Computed values

When tetragonal Ba2O6SnZr (space group P4/mmm) (under 5 GPa pressure) is calculated with PET-OMAD-S (machine-learned potential), the volume is 14 Å³ per atom.

We ran DFT-PBEsol on monoclinic Al2AsP (space group Cm) (under 3 GPa pressure) and found that its volume is 21 Å³ per atom.

When tetragonal Al3Li (space group I4/mmm) is calculated with DFT-r2SCAN, the calculated band gap is 0.0 eV.

We ran DFT-PBE on monoclinic GeO6Si2 (space group C2) (+0.8% equibiaxial strain in (001)) and found that its energy relative to the unstrained cell is 0.175 meV/atom and its mean in-plane stress, positive in tension is 0.608 GPa.